r²SCAN ΔSCF on r²SCAN+rVV10 geometries predicts that a surface Hf atom (bonded to 5 F and O, and to O of the adsorbate; 1.8 Å below the adsorbate-free surface's top heavy atom) beside intact adsorbed H2O2 on amorphous HfO2 with 6.7 F atoms/nm² (surface coverage 0.84 nm⁻²) (remark: its lab check passed, but had no case like this; one small patch, and a learned potential made the glass; the surface is metastable, as it has a lower form; its calibration, in a metal, may not carry over; a bond of the surface opens; less sure for a transition metal in a compound) has a Hf 4f7/2 BE (vs. E_vac of the adsorbate-free surface, one-point calibration to experiment) of 23.33 eV.